Within r2SCAN+rVV10, Na2CdSnSe4 [I-42m] is found to have a formation enthalpy of -0.83 eV atom⁻¹.
Rb8Na16Sb7PSe32 [I-42m] was studied in HSEsol, where its formation enthalpy equals -0.88 eV atom⁻¹.
Ga31O45(BO3) [P1] was studied in r2SCANh, where its formation enthalpy equals -2.03 eV atom⁻¹.
Within DFT (r2SCAN), TiFe7 [Im-3m] is found to have a formation enthalpy of -0.06 eV atom⁻¹.
MnRhBi3 [Cmmm] was studied in r2SCAN+rVV10, where its average formation energy E_f for a vacancy set equals 0.95 eV.
Within DFT (r2SCAN), Co4Pt5 [I4/mmm] is found to have a ρ_calc of 16.41 g/cm³, an energy above the lowest-energy combination of other phases of 38 meV atom⁻¹, a cohesive energy (E_coh) of 5.33 eV atom⁻¹ and a N(EF) of 0.55 per eV per atom.
AgCuHgGeTe4 [I-4] was studied in hybrid DFT (HSE06), where its calculated E_gap equals 0.48 eV.
CdSbP [C2] was studied in a search for surface states (r2SCAN+rVV10) (remark: may differ on a face or cut of like energy), where its calculated intrusion of empty surface bands into the bulk gap equals 0.00 eV, its calculated energy by which filled surface states extend into the bandgap equals 0.00 eV and its calculated energy range of the band gap covered by surface states equals 0.00 eV.
Within DFT (r2SCAN), a dilute Sb solute in Zr3Ru4Ga [P4/mmm] is found to have a solution energy of Sb of -0.99 eV, an enthalpy of dissolution per Sb atom at saturation of -0.04 eV and a misfit volume of Sb of -2.4 Å3.
Interstitial Na in SrSbSe2F [P4/nmm] was studied in the study of a defect (r2SCAN+rVV10, against HSE06's band edges), where its E_form (mid-gap Fermi level, growth conditions favoring the defect) equals 0.53 eV and its ΔEf of the interstitial (EF at mid-gap, μ of the pure element) equals -1.48 eV.
YNi3P2 [Pmmn] was studied in DFT (r2SCAN), where its net spin moment equals 0.00 Bohr magnetons per atom.
Within DFT (PBEsol), a (116) slab of DyCu2Ge2 [I4/mmm] is found to have a vacuum work function of 4.07 eV.
ZrPdSi [Pnma] was studied in DFT (r2SCAN), where its atomic volume equals 16.4 Å³ per atom.
Within r2SCAN+rVV10, BaNi2Sb2 [C2/m] is found to have a net spin moment of 0.00 Bohr magnetons per atom.
ZnInAsTe [R3m] was studied in DD-r2SCANH with spin-orbit coupling, where its calculated E_gap equals 0.92 eV.
Within RPBE, the (100) surface of CuAsTe [Pnma] (remark: relaxed again to a volume 9% larger than its try's) is found to have a RPBE-calculated oxygen adsorption energy ΔE_O* of 1.53 eV, a CO adsorption energy using the revised PBE functional of Hammer, Hansen and Nørskov of -0.49 eV and a RPBE adsorption energy of O relative to that of CO of 2.02 eV.
Within DFT (r2SCAN), Y6Bi17RhO36 [P1] (no spin) is found to have a ρ_calc of 7.68 g/cm³ and a cohesive energy (E_coh) of 4.69 eV atom⁻¹.
ordered Ga0.5Al0.5N [Pna21] was studied in DFT (r2SCAN), where its ρ_calc equals 4.76 g/cm³, its energy above the lowest-energy combination of other phases equals 2 meV atom⁻¹ and its cohesive energy (E_coh) equals 5.14 eV atom⁻¹.
A (20-1) slab of HfZr2N2 [C2/m] was studied in DFT (r2SCAN), where its surface energy per unit area equals 1.70 J/m².
Cu8CoGa7O16 [P1] was studied in DFT (r2SCAN), where its calculated E_gap equals 0.05 eV.
Within the study of a defect (r2SCAN, against HSE06's band edges), a Cu interstitial defect in ZrSn2O6 [P-31m] is found to have an E_form (mid-gap Fermi level, growth conditions favoring the defect) of 1.04 eV and a formation energy of interstitial Cu at mid-gap, referenced to elemental Cu of 1.04 eV.
CuGa2AsSe2 [I-4m2] was studied in r2SCAN+rVV10, where its atomic volume equals 21.9 Å³ per atom.
Pd3Se [Cmcm] was studied in r2SCAN+rVV10, where its compression modulus equals 124 GPa.
Within the study of a defect (r2SCAN+rVV10, against HSE06's band edges), a Cu interstitial defect in In2AlSb3 [I-4m2] is found to have an E_form (mid-gap Fermi level, growth conditions favoring the defect) of 1.34 eV and a ΔEf of the interstitial (EF at mid-gap, μ of the pure element) of 1.23 eV.
Y4SbS2 [Cmcm] was studied in hybrid DFT (HSE06), where its calculated E_gap equals 0.00 eV.
Within a learned potential, on slabs that it relaxed and DFT didn't, BaPtSn3 [I4mm] (face: (0 0 1)) is found to have a Wulff-averaged surface energy from slabs optimized by a machine learning interatomic potential without DFT relaxation of 0.90 J/m², an area fraction of the dominant facet family in the Wulff shape (MLIP-relaxed slabs, no DFT relaxation) of 33 %, a flatness of the Wulff polyhedron based on surface slabs relaxed only with a machine-learned force field of 1, an equilibrium crystal shape (ECS) elongation from MLFF-relaxed slabs without DFT relaxation of 1.08, an equilibrium morphology sphericity (slabs optimised by ML potential, not by DFT) of 0.96 and an area fraction of {001} facets in the Wulff shape (MLIP-relaxed slabs, no DFT relaxation) of 0.60 %.
BiTh2N2 [I4/mmm] was studied in DFT (r2SCAN), where its calculated E_gap equals 0.00 eV.
Within DFT (PBEsol), SrNi2Cd [Pmma] is found to have a G of 32 GPa and an elastic modulus of 82 GPa.
Within DFT (r2SCAN), CrSb2 [C2/c] is found to have an average formation energy E_f for a vacancy set of 1.15 eV.
LaPtTlH2 [P63/mmc] was studied in DFT (r2SCAN), where its compression modulus equals 87 GPa.
Within DFT (r2SCAN), a (221) slab of YNi4Ge2 [P42/mnm] (without spin polarization) is found to have a surface energy per unit area of 1.61 J/m².
A (20-21) slab of SrRh3Ge2 [P6/mmm] was studied in r2SCAN+rVV10, where its vacuum work function equals 3.94 eV.